DFT results

PBEsol predicts that PbNbO3 [Pm-3m] (on the lattice of BaNbO3) has a density of states within about 0.2 eV of the Fermi level of 0.408 states/eV per atom. PET-MAD-S 1.6 (machine-learned potential) gives RbKPdCl4 [Pmmm] a bulk modulus of 16 GPa. LDA+SOC gives sodium hydrogen selenide [Amm2] (remark: doubtful: it includes the strain energy of another functional's geometry) a formation energy of -0.57 eV per atom. Experiment gives NaHSe (phase not stated) a formation enthalpy of -27.8 kcal/mol, or -0.402 eV/atom (298 K). PET-OMat-S (machine-learned potential) gives Fe5Pb [P-3m1] a lowest optical phonon at the zone centre (negative if imaginary) of 111.4 cm⁻¹. optB86b-vdW gives Ca3SeC3 [Cmmm] a volume of 20.8 Å³ per atom. OFR2 predicts that Li2HgSiSe4 [I-4] has a formation energy of -0.75 eV per atom. HSEsol gives CdSnSe2 [P4/mmm] (remark: without LO-TO splitting) a highest zone-center phonon of 126 cm⁻¹. PET-OMAD-S (machine-learned potential) predicts that LaCu2Al3 [P6/mmm] has an elastic constant C44 of 59.26 GPa, a Poisson's ratio (Hill average) of 0.236, a longitudinal speed of sound in a polycrystal of 5.386 km/s, a transverse speed of sound in a polycrystal of 3.167 km/s and an elastic Debye temperature of 405.1 K. PET-OMat-S (machine-learned potential) predicts that Ni2AuGa [P4/mmm] (+2.4% biaxial strain in the (001) plane, other dimensions held) (remark: without LO-TO splitting) has a highest zone-center phonon of 205 cm⁻¹. LDA gives ordered Cs0.5K0.5HBr2 [I422] an electron effective mass of 0.33 electron masses. r²SCAN predicts that hexagonal actinium oxide (at 8 GPa) has a static dielectric constant of 19.1. r²SCAN gives ordered Cd0.6Hg0.4S0.2Te0.8 [Imm2] (remark: doubtful: the gap is so narrow that the bands may be inverted) an electron effective mass of 0.04 electron masses.